Simulation summary

## AlNiCo₂ in Fm3̄m, +1.6% strain applied along the [111] axis
DFT-PBEsol results
orbital moment m_orb of the most strongly magnetic element: 0.033 Bohr magnetons
total energy per atom referenced to zero strain: 3.141 meV/atom
uniaxial tensile stress (negative in compression): 5.911 GPa

## NaLa2TaO6 in P21/c, -1.5% biaxial strain in the (001) plane
hybrid DFT (HSE06) results
lattice parameter a: 5.597 Å
unit-cell parameter b: 5.882 Å
unit-cell edge length c: 10.01 Å
volumetric mass density: 6.984 g/cm³
avg. NN distance r_NN: 2.085 Å
minimum first-shell coordination distance d_min of O: 1.970 Å

## In₂Ti₆C in Fm3̄m
LAK results
density of states within about 0.2 eV of the Fermi energy: 0.632 states/eV per atom
degree of spin polarisation around E_F: -21.73 %
largest on-site spin moment: 0.799 Bohr magnetons

## TiS₂ (titanium disulfide), ultrathin sheet, biaxial in-plane strain ε = +3%
DFT (LDA) results
softest optical mode frequency at q = 0 (negative if unstable): 144.3 1/cm

## Pt3Ir2Co5 in P3m1, +1.5% biaxial strain in the (0001) plane
PBEsol+DMFT results
largest lasting magnetic moment of any d shell in the paramagnetic regime: 1.258 Bohr magnetons
instantaneous d-shell moment (maximum over sites): 1.778 Bohr magnetons
quasiparticle mass renormalization: 2.535

## CuRh₅Mn₂ in I4/mmm
PET-OMat-S (machine-learned potential) results
remark: not the ground state
cell volume per atom: 13.6 Å3/atom

## Sr4TeSe3 in Imma
PET-MAD-S 1.6+D3(BJ) (machine-learned potential) results
bulk modulus B_0: 43 GPa

## InPt₅Ge in P4/mmm
LDA+SOC results
density of states within about 0.2 eV of the Fermi energy: 0.483 states/eV per atom

## alpha-lithium antimonide, (0001) biaxial strain, ε = +3.6%
DFT-PBEsol results
lattice parameter a: 4.810 Å
unit-cell edge length c: 8.250 Å
volumetric mass density: 2.865 g/cm³
avg. NN distance r_NN: 2.737 Å
minimum first-shell coordination distance d_min of Sb: 2.776 Å
distance from Sb to its farthest first-shell neighbor: 3.087 Å
observed: unstrained Li3Sb (hexagonal, P63/mmc): density 2.96 g/cm³ (calculated density); unstrained Li3Sb (α, Na3As type, P63/mmc): a = 4.71, c = 8.326 Å (high-temperature phase, above 923 K)

## FeHf₅ in C2/m, +1.5% strain applied along the [001] axis
DFT (r2SCAN) results
distance from Fe to its farthest first-shell neighbor: 2.550 Å

## GaK₃P₂ in C2/c
DFT (r2SCAN) results
mean bond length between the Ga site and its 2 nearest neighbours: 2.147 Å

## Mo₄Ti₃ in I4/mmm
hybrid DFT (HSE06) results
elastic stiffness constant C33: 274.2 GPa
elastic stiffness constant C44: 73.37 GPa
Poisson's ratio ν_H in the Hill approximation: 0.296
polycrystalline longitudinal sound velocity: 6.203 km s⁻¹
aggregate shear-wave velocity V_S: 3.336 km s⁻¹
elastic Debye temperature θ_D: 441.4 K

## Bi₃InTl₂ in P4/mmm
DFT (r2SCAN) results
density of states within about 0.2 eV of the Fermi energy: 0.448 states/eV per atom

## Al₃InBP₅ in Cm
MACE-MPA-0 (machine-learned potential) results
bulk modulus B_0: 87 GPa

## La3TaSe7 in Cmcm
SevenNet-l3i5 (machine-learned potential) results
cell volume per atom: 28.5 Å3/atom

## GaInCd₂Ag₂ in Pm, (001) biaxial strain, ε_∥ = +3.6%, ε_⊥ = 0
DFT (r2SCAN) results
avg. NN distance r_NN: 2.875 Å
minimum first-shell coordination distance d_min of Cd: 2.921 Å
distance from Cd to its farthest first-shell neighbor: 3.687 Å